First-principles data

crystal	symmetry	theory	result
lithium iron molybdenum oxide (Li2Fe2Mo3O12)	Pbcn	HSE06	largest unsigned sphere-projected magnetic moment among iron sites 3.43 Bohr magnetons
CaPdCuGe2	I-4m2	r2SCAN	400–700 nm absorption cross section per volume of a sphere in water in the small-particle limit 23 μm²/μm³; 700–1350 nm absorption cross section per volume of a sphere in water in the small-particle limit 8.0 μm²/μm³